First-principles data

crystal; system; theory; remark; result
the reaction RuO4* → RuO3* + O* on Ru(0001) precovered with 7.9 CO per nm²; 1.02 nm² cell; harmonic transition-state theory on rev-vdW-DF2; "this method missed its lab check on clean surfaces' barriers; a bond is so stretched that an adsorbate may be little more than its pieces; an adsorbed state may be short-lived; it may split as it lands; a ligand has nearly left the adsorbed molecule"; "200 °C forward rate constant, log10(k/s⁻¹) 13.0; 300 °C forward rate constant, log10(k/s⁻¹) 12.9; 400 °C forward rate constant, log10(k/s⁻¹) 12.8"
the reaction SiCl4* → SiCl3* + Cl* on Si-terminated PtSi(011) (axes b < a < c) precovered with 15.8 Si per nm²; 1.58 nm² cell; harmonic transition-state theory on RPBE//rev-vdW-DF2; "the search may have missed a lower arrangement of the layer; may be too fast, as any rise to the separated fragments isn't counted; the reactant is unbound in this method, so this means little"; "200 °C forward rate constant, log10(k/s⁻¹) 2.3; 300 °C forward rate constant, log10(k/s⁻¹) 4.0; 400 °C forward rate constant, log10(k/s⁻¹) 5.2"
the reaction SiHI* → SiI* + H* on Si-terminated TiSi(210) (axes b < c < a); -; harmonic transition-state theory on rev-vdW-DF2; this method missed its lab check on barriers; "200 °C forward rate constant, log10(k/s⁻¹) 9.4; 300 °C forward rate constant, log10(k/s⁻¹) 10.1; 400 °C forward rate constant, log10(k/s⁻¹) 10.7; log10 of the site-normalized backward rate constant in s⁻¹ at unit coverages, 300 °C 12.0"
Ir(111) surface reaction cyclo[CH₂CH₂CHCHCH]* → HCp* + H* (HCp = cyclopentadiene); -; harmonic transition-state theory on optB88-vdW//rev-vdW-DF2; the same calculation in rev-vdW-DF2 missed its lab check on barriers; "200 °C forward rate constant, log10(k/s⁻¹) 8.8; 300 °C forward rate constant, log10(k/s⁻¹) 9.5; 400 °C forward rate constant, log10(k/s⁻¹) 10.1; log10 of the site-normalized backward rate constant in s⁻¹ at unit coverages, 300 °C 5.2"